Simulation summary

## tantalum silicide (TaSi2) in Cmcm, no. 63
PET-OMat-S (machine-learned potential) results
lowest zone-center optical phonon frequency (negative if imaginary): 69.75 1/cm

## K2NaN9 in C2/m
PET-OMat-S (machine-learned potential) results
isotropic aggregate VS: 1.930 km s⁻¹
Debye temperature (elastic): 241.9 K

## aluminum rhodium fluoride (AlRhF6) in R-3, no. 148, +3% uniaxial strain along [1-100]
B3PW91 results
calculated energy band gap: 4.46 eV

## zinc sulfide (ZnS) in P3m1, no. 156, -1% biaxial strain in the (11-20) plane
r2SCAN results
strain along the (11-20) plane normal: 0.810 %

## barium magnesium fluoride (Ba2MgF6) in I4/mmm, no. 139
PET-MAD-S 1.6 (machine-learned potential) results
volume: 14.7 Å³ per atom

## MgPb4Se4S in Immm
r2SCAN results
volume: 27.3 Å³ per atom

## intermetallic CuAg3 in P-6m2, no. 187
EAM (force field) results
C44: 26.39 GPa
polycrystalline Poisson's ratio ν (Hill average): 0.365
longitudinal sound velocity vl (polycrystalline): 3.910 km s⁻¹
isotropic aggregate VS: 1.802 km s⁻¹
Debye temperature (elastic): 239.5 K

## B2 LuZn
MS0 results
mean density of states in a window of roughly ±0.4 eV centred on EF: 0.691 states/eV per atom

## ordered AlAs0.25Sb0.75 in Pmm2, no. 25
PET-MAD-S 1.6 (machine-learned potential) results
isotropic aggregate VS: 2.718 km s⁻¹
Debye temperature (elastic): 297.1 K

## Rb2SeBr6 in Fm-3m, on the lattice of Rb2SeCl6
HSE06 results
calculated energy band gap: 2.27 eV

## silver copper indium telluride (AgCuIn2Te4) in I-42m, no. 121
B3LYP results
calculated minimum direct band gap: 0.789 eV

## tantalum niobium aluminum boride (TaNb2AlB8) in P6/mmm, no. 191
PBEsol results
compression modulus: 260 GPa

## sodium iron titanium sulfide (NaFeTiS4) in Cm, no. 8, at 2.5 GPa
PBEsol results
unit-cell parameter a: 13.62 angstrom
cell parameter along the b axis: 3.271 angstrom
c-axis lattice parameter: 5.541 angstrom
density: 3.467 g/cm3
average nearest-neighbour interatomic distance: 2.343 angstrom
mean bond length between the Fe site and its 6 nearest neighbours: 2.281 angstrom

## ZrWS4 in P-6m2
rVV10 results
lowest zone-center optical phonon frequency (negative if imaginary): 26.87 1/cm

## NaSrSeCl in R3m
PET-OMat-S (machine-learned potential) results
C44: 2.24 GPa
polycrystalline Poisson's ratio ν (Hill average): 0.383
longitudinal sound velocity vl (polycrystalline): 2.924 km s⁻¹
isotropic aggregate VS: 1.272 km s⁻¹
Debye temperature (elastic): 138.9 K

## intermetallic Hf3MoGa2 in P2/m, no. 10
optB88-vdW results
mean density of states in a window of roughly ±0.4 eV centred on EF: 0.426 states/eV per atom

## ZrPtIn in F-43m
PBEsol results
remark: without LO-TO splitting
highest Γ-point phonon frequency: 176 1/cm

## intermetallic TaAuCuZn in F-43m, no. 216, on the lattice of HfAuCuZn
r2SCAN+SOC results
mean density of states in a window of roughly ±0.2 eV centred on EF: 0.420 states/eV per atom
average vF: 4.689 10⁵ m/s

## In2Si2S3O3 in P1, -2% uniaxial strain along [001]
B3PW91 results
calculated energy band gap: 3.02 eV

## intermetallic ZrTiMoCu in F-43m, no. 216
r2SCAN+D3(BJ)-ATM results
calculated energy band gap: 0.00 eV

## Mg7S2Se3Te2 in R3m, no. 160
r2SCAN+rVV10 results
calculated minimum direct band gap: 1.950 eV

## MnCo in P-6m2
r2SCAN results
calculated energy band gap: 0.00 eV

## Zn4O3S in I-42m, no. 121
BLYP results
calculated energy band gap: 0.98 eV

## potassium lanthanum niobium oxide (KLa2NbO6) in C2/m, no. 12, +1.5% biaxial strain in the (010) plane
r2SCAN+D3(BJ) results
strain-induced change in total energy: 4.480 meV per atom
average of the two in-plane principal stresses (tension taken as positive): 2.976 GPa